Computed values

At the r2SCAN+rVV10 level, wurtzite Al0.67Sc0.33N with Lu on 8.33% of the cation sites (stress-free, one quasi-random Al28Sc16Lu4N48 cell, lowest unconstrained path found for polarization reversal in 48 formula units) (remark: not checked against measurements) shows an activation barrier for ferroelectric switching of 60.6 meV per formula unit.
At the r2SCAN+rVV10 level, polar orthorhombic HfO₂ with both Si substitution (6.25% of cation sites) and uncompensated O-site vacancies (3.12% of O sites) (stress-free, single Hf₃₀Si₂O₆₂ special quasirandom structure, lowest-barrier path found without constraints for polarization reversal in 32 formula units) (remark: not checked against measurements; the saddle didn't fully converge; the path passes a structure below both polar states; the saddle is unconfirmed; a path that begins at a vacancy wasn't tried) shows an activation barrier for ferroelectric switching of 60.1 meV per formula unit.
According to r2SCAN meta-GGA, Pca2₁ ZrO₂ with 6.25% Y on cation sites, compensated by vacancies on 1.56% of O sites (uniform switching with polar-spacer interchange, (111) film, ε_biax = +1%, one quasirandom Zr₃₀Y₂O₆₃ cell) (remark: not checked against measurements) has an activation barrier for ferroelectric switching of 25.4 meV per formula unit, an energy of the switched state relative to the initial state, with the dopant sites unchanged of 12.4 meV per formula unit and a c-axis spontaneous polarization, half the polarization change on switching of 42.6 μC cm⁻².
According to DFT (PBEsol), polar orthorhombic (Pca21) ZrO2 with Ba on 3.12% of the cation sites and compensating vacancies on 1.56% of the O sites ((001) film at -2% biaxial strain, one quasi-random Zr31BaO63 cell, uniform polarization reversal with oxygen crossing the cation planes, through Pbcm) (remark: not checked against measurements) has an activation barrier for ferroelectric switching of 112.0 meV per formula unit, an energy of the switched state relative to the initial state, with the dopant sites unchanged of -0.1 meV per formula unit and a c-axis spontaneous polarization, half the polarization change on switching of 61.5 μC cm⁻².
According to r2SCAN meta-GGA, Pca2₁ ZrO₂ with 3.12% Ca on cation sites, compensated by vacancies on 1.56% of O sites ((111) layer under equibiaxial strain of -2%, one Zr₃₁CaO₆₃ special quasi-random cell, domain-wall-free switching through Pbcm with oxygen displaced across the cation layers) (remark: not checked against measurements) has an activation barrier for ferroelectric switching of 130.2 meV per formula unit, an energy of the switched state relative to the initial state, with the dopant sites unchanged of 0.6 meV per formula unit and a c-axis spontaneous polarization, half the polarization change on switching of 65.1 μC cm⁻².
According to DFT (PBEsol), wurtzite AlN with Sc on 41.7% of the cation sites ((0001) film at +1% biaxial strain, one quasi-random Al28Sc20N48 cell, lowest unconstrained path found for polarization reversal in 48 formula units) (remark: not checked against measurements) has an activation barrier for ferroelectric switching of 37.4 meV per formula unit.
According to HSE06 on r2SCAN+rVV10 geometries, Pca2₁ Hf₀.₅Zr₀.₅O₂ with 3.12% Cd on cation sites, compensated by vacancies on 1.56% of O sites (zero external stress, single Zr₁₆Hf₁₅CdO₆₃ SQS cell, concerted ferroelectric switching via tetragonal geometry) (remark: not checked against measurements) has an activation barrier for ferroelectric switching of 46.9 meV per formula unit.
At the HSE06 on r2SCAN+rVV10 geometries level, polar orthorhombic (Pca21) Hf0.5Zr0.5O2 with La on 6.25% of the cation sites and compensating vacancies on 1.56% of the O sites ((111) film at +2% biaxial strain, one quasi-random Hf15Zr15La2O63 cell, uniform polarization reversal through the tetragonal structure) (remark: not checked against measurements; the tetragonal structure is distorted) shows an activation barrier for ferroelectric switching of 40.2 meV per formula unit.